At the MS-PBEl level, Cd2PtAg (space group Pmmm) shows an atomic volume of 18 A^3/atom. According to DFT-PBEsol, IrRuCuAl (space group #216) has an atomic volume of 13 A^3/atom. According to HSE12, SrPd2SiAs (space group #107) has an atomic volume of 19 A^3/atom. At the hybrid DFT (HSE06) level, MgCoGa (space group I4mm) (remark: doubtful) shows an atomic volume of 16 A^3/atom.